According to r²SCAN with spin–orbit coupling, positive charge carriers (holes) in triclinic C₂H₃KN₈O₂ [P-1] (remark: The holes are so heavy that they may hop rather than move in bands, which the calculation assumes) has an absolute Seebeck coefficient S(T = 600 K) at doping level N = 1e+18 cm⁻³ of 743 μV K⁻¹, an absolute Seebeck coefficient S(T = 600 K) at doping level N = 1e+19 cm⁻³ of 545 μV K⁻¹, an absolute Seebeck coefficient S(T = 600 K) at doping level N = 1e+20 cm⁻³ of 346 μV K⁻¹ and an absolute Seebeck coefficient S(T = 600 K) at doping level N = 1e+21 cm⁻³ of 144 μV K⁻¹.
According to HSE06 with spin–orbit coupling, negative charge carriers (e⁻) in hexagonal K₃Ta₃O₆(BO₃)₂ [P-62m] has an absolute Seebeck coefficient S(T = 600 K) at doping level N = 1e+18 cm⁻³ of -544 μV K⁻¹, an absolute Seebeck coefficient S(T = 600 K) at doping level N = 1e+19 cm⁻³ of -348 μV K⁻¹, an absolute Seebeck coefficient S(T = 600 K) at doping level N = 1e+20 cm⁻³ of -175 μV K⁻¹ and an absolute Seebeck coefficient S(T = 600 K) at doping level N = 1e+21 cm⁻³ of -68 μV K⁻¹.
According to HSE06 with spin–orbit coupling, positive charge carriers (holes) in orthorhombic Sb₃AsS₆ [Pmc2₁] has an absolute Seebeck coefficient S(T = 600 K) at doping level N = 1e+18 cm⁻³ of 695 μV K⁻¹, an absolute Seebeck coefficient S(T = 600 K) at doping level N = 1e+19 cm⁻³ of 497 μV K⁻¹, an absolute Seebeck coefficient S(T = 600 K) at doping level N = 1e+20 cm⁻³ of 300 μV K⁻¹ and an absolute Seebeck coefficient S(T = 600 K) at doping level N = 1e+21 cm⁻³ of 116 μV K⁻¹.
At the r²SCAN with spin–orbit coupling level, positive charge carriers (holes) in orthorhombic Li₂VO₂(PO₄) [Pna2₁] (remark: The holes are so heavy that they may hop rather than move in bands, which the calculation assumes) shows an absolute Seebeck coefficient S(T = 600 K) at doping level N = 1e+18 cm⁻³ of 821 μV K⁻¹, an absolute Seebeck coefficient S(T = 600 K) at doping level N = 1e+19 cm⁻³ of 623 μV K⁻¹, an absolute Seebeck coefficient S(T = 600 K) at doping level N = 1e+20 cm⁻³ of 424 μV K⁻¹ and an absolute Seebeck coefficient S(T = 600 K) at doping level N = 1e+21 cm⁻³ of 225 μV K⁻¹.
At the HSE06 with spin–orbit coupling level, negative charge carriers (e⁻) in trigonal SrCa₂O₃ [P-3m1] shows an absolute Seebeck coefficient S(T = 600 K) at doping level N = 1e+18 cm⁻³ of -613 μV K⁻¹, an absolute Seebeck coefficient S(T = 600 K) at doping level N = 1e+19 cm⁻³ of -415 μV K⁻¹, an absolute Seebeck coefficient S(T = 600 K) at doping level N = 1e+20 cm⁻³ of -224 μV K⁻¹ and an absolute Seebeck coefficient S(T = 600 K) at doping level N = 1e+21 cm⁻³ of -73 μV K⁻¹.
At the r²SCAN with spin–orbit coupling level, positive charge carriers (holes) in monoclinic CuP₂ [P2₁/c] (remark: The undoped crystal's own electrons and holes change the coefficient by 10 μV/K or more up to 10¹⁸ per cm³ at 900 K, and the second set's often at heavier doping and lower temperature too. Those values hang on the gap, and on giving electrons and holes the same relaxation time. r2SCAN usually makes a gap too narrow. HSE06 gives these bands a gap of 1.52 eV) shows an absolute Seebeck coefficient S(T = 600 K) at doping level N = 1e+18 cm⁻³ of 690 μV K⁻¹, an absolute Seebeck coefficient S(T = 600 K) at doping level N = 1e+19 cm⁻³ of 492 μV K⁻¹, an absolute Seebeck coefficient S(T = 600 K) at doping level N = 1e+20 cm⁻³ of 297 μV K⁻¹ and an absolute Seebeck coefficient S(T = 600 K) at doping level N = 1e+21 cm⁻³ of 120 μV K⁻¹.
According to r²SCAN with spin–orbit coupling, negative charge carriers (e⁻) in tetragonal BaRh₂Ge₂ [I4/mmm] (remark: The undoped crystal's own electrons and holes change the coefficient by 10 μV/K or more up to 10²⁰ per cm³ at 300 K, up to 10²¹ at 600 K and up to 10²¹ at 900 K, and the second set's often at heavier doping and lower temperature too. Those values hang on the overlap, and on giving electrons and holes the same relaxation time. HSE06 gives these bands no gap) has an absolute Seebeck coefficient S(T = 600 K) at doping level N = 1e+18 cm⁻³ of -3 μV K⁻¹, an absolute Seebeck coefficient S(T = 600 K) at doping level N = 1e+19 cm⁻³ of -3 μV K⁻¹, an absolute Seebeck coefficient S(T = 600 K) at doping level N = 1e+20 cm⁻³ of -3 μV K⁻¹ and an absolute Seebeck coefficient S(T = 600 K) at doping level N = 1e+21 cm⁻³ of -8 μV K⁻¹.
According to r²SCAN with spin–orbit coupling, positive charge carriers (holes) in tetragonal BiGaO₂S [P4mm] has an absolute Seebeck coefficient S(T = 600 K) at doping level N = 1e+18 cm⁻³ of 744 μV K⁻¹, an absolute Seebeck coefficient S(T = 600 K) at doping level N = 1e+19 cm⁻³ of 546 μV K⁻¹, an absolute Seebeck coefficient S(T = 600 K) at doping level N = 1e+20 cm⁻³ of 354 μV K⁻¹ and an absolute Seebeck coefficient S(T = 600 K) at doping level N = 1e+21 cm⁻³ of 191 μV K⁻¹.
According to r²SCAN with spin–orbit coupling, holes in Na2Ga2GeS6 [Fdd2] has an absolute Seebeck coefficient S(T = 600 K) at doping level N = 1e+18 cm⁻³ of 736 μV K⁻¹, an absolute Seebeck coefficient S(T = 600 K) at doping level N = 1e+19 cm⁻³ of 538 μV K⁻¹, an absolute Seebeck coefficient S(T = 600 K) at doping level N = 1e+20 cm⁻³ of 344 μV K⁻¹ and an absolute Seebeck coefficient S(T = 600 K) at doping level N = 1e+21 cm⁻³ of 170 μV K⁻¹.
At the r²SCAN with spin–orbit coupling level, negative charge carriers (e⁻) in orthorhombic CaPt₃O₆ [Cmmm] (remark: The undoped crystal's own electrons and holes change the coefficient by 10 μV/K or more up to 10¹⁹ per cm³ at 300 K, up to 10²⁰ at 600 K and up to 10²¹ at 900 K, and the second set's often at heavier doping and lower temperature too. Those values, of which some even have their sign reversed, hang on the gap, and on giving electrons and holes the same relaxation time. r2SCAN usually makes a gap too narrow. HSE06 gives these bands a gap of 1.02 eV) shows an absolute Seebeck coefficient S(T = 600 K) at doping level N = 1e+18 cm⁻³ of 205 μV K⁻¹, an absolute Seebeck coefficient S(T = 600 K) at doping level N = 1e+19 cm⁻³ of 174 μV K⁻¹, an absolute Seebeck coefficient S(T = 600 K) at doping level N = 1e+20 cm⁻³ of -124 μV K⁻¹ and an absolute Seebeck coefficient S(T = 600 K) at doping level N = 1e+21 cm⁻³ of -152 μV K⁻¹.
At the r²SCAN with spin–orbit coupling level, positive charge carriers (holes) in monoclinic PdSb₂S₄ [P2₁/c] (remark: The undoped crystal's own electrons and holes change the coefficient by 10 μV/K or more up to 10¹⁹ per cm³ at 900 K, and the second set's often at heavier doping and lower temperature too. Those values hang on the gap, and on giving electrons and holes the same relaxation time. r2SCAN usually makes a gap too narrow. HSE06 gives these bands a gap of 1.40 eV) shows an absolute Seebeck coefficient S(T = 600 K) at doping level N = 1e+18 cm⁻³ of 530 μV K⁻¹, an absolute Seebeck coefficient S(T = 600 K) at doping level N = 1e+19 cm⁻³ of 336 μV K⁻¹, an absolute Seebeck coefficient S(T = 600 K) at doping level N = 1e+20 cm⁻³ of 156 μV K⁻¹ and an absolute Seebeck coefficient S(T = 600 K) at doping level N = 1e+21 cm⁻³ of 48 μV K⁻¹.
At the HSE06 with spin–orbit coupling level, positive charge carriers (holes) in monoclinic Na₃B₃O₄(OH)₄ [Cc] (remark: The holes are so heavy that they may hop rather than move in bands, which the calculation assumes) shows an absolute Seebeck coefficient S(T = 600 K) at doping level N = 1e+18 cm⁻³ of 826 μV K⁻¹, an absolute Seebeck coefficient S(T = 600 K) at doping level N = 1e+19 cm⁻³ of 628 μV K⁻¹, an absolute Seebeck coefficient S(T = 600 K) at doping level N = 1e+20 cm⁻³ of 429 μV K⁻¹ and an absolute Seebeck coefficient S(T = 600 K) at doping level N = 1e+21 cm⁻³ of 228 μV K⁻¹.
At the HSE06 with spin–orbit coupling level, negative charge carriers (e⁻) in rhombohedral HgAsP [R3m] shows an absolute Seebeck coefficient S(T = 600 K) at doping level N = 1e+18 cm⁻³ of -523 μV K⁻¹, an absolute Seebeck coefficient S(T = 600 K) at doping level N = 1e+19 cm⁻³ of -336 μV K⁻¹, an absolute Seebeck coefficient S(T = 600 K) at doping level N = 1e+20 cm⁻³ of -181 μV K⁻¹ and an absolute Seebeck coefficient S(T = 600 K) at doping level N = 1e+21 cm⁻³ of -66 μV K⁻¹.
At the HSE06 with spin–orbit coupling level, electrons in Y2MoO6 [C2/c] (remark: The electrons are so heavy that they may hop rather than move in bands, which the calculation assumes) shows an absolute Seebeck coefficient S(T = 600 K) at doping level N = 1e+18 cm⁻³ of -805 μV K⁻¹, an absolute Seebeck coefficient S(T = 600 K) at doping level N = 1e+19 cm⁻³ of -606 μV K⁻¹, an absolute Seebeck coefficient S(T = 600 K) at doping level N = 1e+20 cm⁻³ of -408 μV K⁻¹ and an absolute Seebeck coefficient S(T = 600 K) at doping level N = 1e+21 cm⁻³ of -207 μV K⁻¹.
At the HSE06 with spin–orbit coupling level, negative charge carriers (e⁻) in tetragonal Ca₂TiO₄ [I4/mmm] shows an absolute Seebeck coefficient S(T = 600 K) at doping level N = 1e+18 cm⁻³ of -601 μV K⁻¹, an absolute Seebeck coefficient S(T = 600 K) at doping level N = 1e+19 cm⁻³ of -402 μV K⁻¹, an absolute Seebeck coefficient S(T = 600 K) at doping level N = 1e+20 cm⁻³ of -205 μV K⁻¹ and an absolute Seebeck coefficient S(T = 600 K) at doping level N = 1e+21 cm⁻³ of -42 μV K⁻¹.
At the HSE06 with spin–orbit coupling level, negative charge carriers (e⁻) in monoclinic Na₅GaGe₂ [P2₁/m] shows an absolute Seebeck coefficient S(T = 600 K) at doping level N = 1e+18 cm⁻³ of -283 μV K⁻¹, an absolute Seebeck coefficient S(T = 600 K) at doping level N = 1e+19 cm⁻³ of -171 μV K⁻¹ and an absolute Seebeck coefficient S(T = 600 K) at doping level N = 1e+20 cm⁻³ of -91 μV K⁻¹.